Simulation summary

Crystal	Symmetry	Case	Theory	Energy relative to the unstrained cell [meV/atom]	Uniaxial stress, positive in tension [GPa]
ordered Sc0.5Ga0.5N	No. 115	[100] axis strained uniaxially by +4.5%	PET-OMat-S (machine-learned potential)	13.89	7.092